Task: estimate the LDA result for Zr₂Cu₃Si (#166) (on the lattice of Zr2Rh3Si) (remark: doubtful: a missing or small moment may come from starting with too little spin, or none).
Answer: net spin moment 0.00 μ_B/atom

Task: estimate the LDA result for Ca₂MgNBi (#123).
Answer: wavenumber of the lowest-lying optical phonon at the Brillouin zone centre (negative if imaginary) 86.09 cm^-1